First-principles data

Compound & Symmetry & Case & Functional & Lowest Γ-point phonon frequency excluding acoustic modes (imaginary reported as negative) [1/cm] \\
\hline
BAs & P6₃/mmc & -1% biaxial strain in the (0001) plane & GFN1-xTB (tight binding) & -226.4 \\
schafarzikite-type CoSb₂O₄ & - & - & PET-OMat-S (machine-learned potential) & 50.04 \\